Calculations on CuFeBi (P4/nmm) (+1.6% uniaxial strain along [001], other dimensions held) with HSE06 yield a net magnetic moment of 0.9 μB per atom. With PBEsol, we obtain for ErAgIn (P-62m, hexagonal) a net magnetic moment of 0.9 μB per atom. With HISS, we obtain for Hf5Mn4Ru (P4/mmm, tetragonal) (remark: doubtful: it relaxed to a cell whose proportions differ from the given one's by over 8%) a net magnetic moment of 0.8 μB per atom. Calculations on Rh4NiCu5 (P3m1, trigonal) (+1% biaxial strain parallel to (0001)) with HSE06 yield a net magnetic moment of 0.2 μB per atom. Measurements on Co (Fm-3m) find a saturation moment per atom of 1.75 μB (fcc). With PBEsol+SOC, we obtain for Co (Fm-3m) a net magnetic moment of 1.6 μB per atom. With HSE06, we obtain for Cd2Mn2SSe3 (P1, triclinic) ([001] axis strained uniaxially by +1.2%) a net magnetic moment of 0.0 μB per atom. With HSE06, we obtain for MnS5F (C2) a net magnetic moment of 0.5 μB per atom. With HSE06, we obtain for Ti2CrN3 (I4/mmm, tetragonal) a net magnetic moment of 0.3 μB per atom. Calculations on RbCo2Se2 (I4/mmm, tetragonal) (constrained to the CsCo2Se2 lattice) with PBEsol yield a net magnetic moment of 0.4 μB per atom. Calculations on La2YMn4Sn4 (Immm, orthorhombic) (under 2 GPa) with HISS (remark: not the ground state) yield a net magnetic moment of 1.6 μB per atom. Calculations on Cs2NaMnH6 (P-3m1, trigonal) (+3% biaxial strain parallel to (0001), zero out-of-plane strain) with PBEsol yield a net magnetic moment of 0.2 μB per atom. Calculations on CoNi4 (Immm, orthorhombic) (constrained to the RuNi4 lattice) with PBEsol yield a net magnetic moment of 0.8 μB per atom. Calculations on ScTiCu4Ga2 (P4/mmm, tetragonal) with LDA yield a net magnetic moment of 0.0 μB per atom. With SCAN+rVV10, we obtain for Tl2NaSmCl6 (Fm-3m, cubic) a net magnetic moment of 0.5 μB per atom. Calculations on MnS2 (manganese disulfide) (P63mc, hexagonal) (-2.4% biaxial strain parallel to (0001)) with optB88-vdW yield a net magnetic moment of 0.9 μB per atom. Calculations on VTe2 (P63mc) (+2.25% biaxial strain in the (0001) plane) with LDA yield a net magnetic moment of 0.2 μB per atom.